1. InGaZnO4 (amorphous, quench rate = 3 K/ps), Zn atom (bonded to 4 O; 3.98 Å from the defect) at interstitial H (charge +1; as a hydroxyl; nearest metals In at 2.3 Å, Zn at 2.4 Å, Zn at 2.4 Å, Ga at 2.7 Å and In at 2.8 Å): DFT (r2SCAN) (remark: not checked against measurements; a learned potential made the glass; includes a lasting rearrangement of the glass; without the cell's charged background, about 0.2 eV higher per unit of positive charge; with the core hole its sign may differ) ΔE_B(Zn 1s, initial state) with respect to the pristine-film Zn average -0.28 eV, initial-state chemical shift of the Zn 1s XPS binding energy from the same atom's defect-free value -0.10 eV